Computed values

r2SCAN predicts that N₁₂NaSi₆TaW₂ in No. 193 has a theoretical density of 6.11 g/cm³, a formation energy with respect to competing phases of 9 meV per atom and an atomization energy per atom of 6.17 eV atom⁻¹. r2SCAN gives HfZrO in P31m a theoretical density of 10.16 g/cm³, a formation energy with respect to competing phases of 16 meV per atom, an atomization energy per atom of 6.91 eV atom⁻¹ and a DOS at the Fermi level of 0.27 per eV per atom. r2SCAN gives SrPbTi<sub>2</sub>O<sub>6</sub> in Fm-3m a theoretical density of 6.70 g/cm³, a formation energy with respect to competing phases of 14 meV per atom and an atomization energy per atom of 6.07 eV atom⁻¹. r2SCAN gives ScB2C2 in P4/mbm a theoretical density of 3.32 g/cm³, a formation energy with respect to competing phases of 84 meV per atom, an atomization energy per atom of 6.79 eV atom⁻¹ and a DOS at the Fermi level of 0.18 per eV per atom. As measured, ScB2C2 (Pbam) has a density of 3.35 g/cm³ (from unit cell). r2SCAN+rVV10 predicts that ordered GeTe<sub>0.75</sub>S<sub>0.25</sub> in R3m has a theoretical density of 5.77 g/cm³ and an atomization energy per atom of 3.41 eV atom⁻¹. r2SCAN gives Sc<sub>3</sub>Rh<sub>4</sub>In in Im-3m a theoretical density of 8.39 g/cm³, a formation energy with respect to competing phases of -7 meV per atom, an atomization energy per atom of 5.54 eV atom⁻¹ and a DOS at the Fermi level of 0.23 per eV per atom. r2SCAN gives Ga<sub>7</sub>N<sub>6</sub> in R3m a theoretical density of 6.13 g/cm³, a formation energy with respect to competing phases of 28 meV per atom, an atomization energy per atom of 4.31 eV atom⁻¹ and a DOS at the Fermi level of 0.03 per eV per atom. r2SCAN+rVV10 gives RbTlSe in R3m a theoretical density of 5.64 g/cm³, a formation energy with respect to competing phases of 37 meV per atom and an atomization energy per atom of 2.81 eV atom⁻¹. r2SCAN predicts that Ra<sub>2</sub>SiSb<sub>4</sub> in I-42d has a theoretical density of 5.99 g/cm³, a formation energy with respect to competing phases of 52 meV per atom and an atomization energy per atom of 3.18 eV atom⁻¹. r2SCAN predicts that AgP<sub>2</sub> in P2<sub>1</sub>/c has a theoretical density of 4.96 g/cm³, a formation energy with respect to competing phases of 0 meV per atom and an atomization energy per atom of 3.26 eV atom⁻¹. In the lab, AgP2 (P21/c) shows a density of 5.01 g/cm³. PBEsol predicts that NaAlZr<sub>6</sub>N<sub>8</sub> in P3m1 has a theoretical density of 6.11 g/cm³, a formation energy with respect to competing phases of 45 meV per atom and a DOS at the Fermi level of 0.21 per eV per atom. r2SCAN gives LiTiAl<sub>2</sub> in I4/mmm a theoretical density of 2.83 g/cm³, a formation energy with respect to competing phases of 209 meV per atom, an atomization energy per atom of 3.50 eV atom⁻¹ and a DOS at the Fermi level of 0.51 per eV per atom. r2SCAN predicts that LiSi<sub>2</sub>C<sub>2</sub> in R-3m has a theoretical density of 2.76 g/cm³, a formation energy with respect to competing phases of 79 meV per atom and an atomization energy per atom of 5.42 eV atom⁻¹. r2SCAN predicts that SmHfZr4GeNbO16 in P1 has a theoretical density of 6.72 g/cm³ and a formation energy with respect to competing phases of 33 meV per atom. r2SCAN predicts that CsNdO2 in P63/mmc has a theoretical density of 6.34 g/cm³ and a formation energy with respect to competing phases of -66 meV per atom. Measurements on CsNdO2 (β-RbScO2 type, P-6m2) find a density of 6.28 g/cm³ (powder). r2SCAN+rVV10 predicts that Al<sub>9</sub>Sb<sub>5</sub>Te<sub>6</sub> in Pmm2 has a theoretical density of 4.08 g/cm³, a formation energy with respect to competing phases of 37 meV per atom and an atomization energy per atom of 3.48 eV atom⁻¹. r2SCAN predicts that ZrAlAs in P4/nmm has a theoretical density of 5.66 g/cm³, a formation energy with respect to competing phases of 241 meV per atom, an atomization energy per atom of 4.75 eV atom⁻¹ and a DOS at the Fermi level of 0.48 per eV per atom. r2SCAN predicts that HfTiNb<sub>2</sub>O<sub>6</sub>N<sub>2</sub> in P-1 has a theoretical density of 6.94 g/cm³. r2SCAN gives YMg(CN2)N in R3m a theoretical density of 3.65 g/cm³, a formation energy with respect to competing phases of 75 meV per atom and an atomization energy per atom of 5.72 eV atom⁻¹. r2SCAN gives Rb<sub>6</sub>SrF<sub>8</sub> in Fm-3m a theoretical density of 3.52 g/cm³ and an atomization energy per atom of 4.00 eV atom⁻¹. r2SCAN gives Ag<sub>2</sub>MgSiSe<sub>4</sub> in I-4 a theoretical density of 4.84 g/cm³, a formation energy with respect to competing phases of 16 meV per atom and an atomization energy per atom of 3.40 eV atom⁻¹. r2SCAN predicts that Mo2OsAl4B2 in Cmmm has a theoretical density of 7.67 g/cm³, a formation energy with respect to competing phases of 4 meV per atom, an atomization energy per atom of 5.65 eV atom⁻¹ and a DOS at the Fermi level of 0.15 per eV per atom. r2SCAN predicts that RuOs in Pmma has a theoretical density of 17.60 g/cm³, a formation energy with respect to competing phases of -1 meV per atom, an atomization energy per atom of 7.22 eV atom⁻¹ and a DOS at the Fermi level of 0.62 per eV per atom. r2SCAN predicts that Sr<sub>2</sub>Ca<sub>2</sub>Dy<sub>2</sub>NiAl<sub>2</sub>O<sub>11</sub> in C2/m has a theoretical density of 5.99 g/cm³ and a formation energy with respect to competing phases of 30 meV per atom.